## Pb3SnSeTe3 (P4/mmm), +2% biaxial strain in the (001) plane
DFT-LDA results
remark: without LO-TO splitting
highest zone-center phonon: 125 cm-1

## Ca2CrO4 (#139)
DFT (PBEsol) results
magnetic moment: 0.3 μB/atom

## Hf3BN2 (Immm), -1.5% biaxial strain in the (001) plane
HSE03 results
theoretical band gap: 0.0 eV

## Mo2NbSi4Ti (#6)
TM results
remark: doubtful: it includes the strain energy of another functional's geometry
formation energy: -0.6 eV/atom

## AlGaMg (#107)
DFT (PBEsol) results
lowest optical phonon at the zone centre (negative if imaginary): 122.8 cm⁻¹
resistivity from phonons at 300 K (in the basal plane): 8.399 μΩ cm
resistivity from phonons at 300 K (along c): 11.53 μΩ cm
electron-phonon coupling constant λ: 0.789
electrons' mean free path at 300 K: 7.886 nm

## Mg4LaGa3 (P4/mmm)
mBEEF results
density of states within about 0.2 eV of the Fermi level: 0.353 states/eV per atom

## L12 Au3Ni
r2SCAN meta-GGA results
volume: 16 Å³/atom

## CuTi3 (#139)
OFR2 results
formation energy: 0.0 eV/atom

## AgScTa (#129)
r2SCAN meta-GGA results
resistivity at 300 K: 22 μΩ cm

## Mg6O7Zn (#139)
r2SCAN meta-GGA results
hole mass (harmonic mean over directions): 0.840 m_e

## FeNiP (#189), applied [11-20]–[0001] shear of +1.8%
DFT-LDA results
density of states within about 0.2 eV of the Fermi level: 0.715 states/eV per atom
spin polarisation near the Fermi level: -66.39 %
largest spin moment on one atom: 1.296 μB

## actinium oxide (Ac2O3) (#164)
DD-r2SCANH results
theoretical band gap: 5.9 eV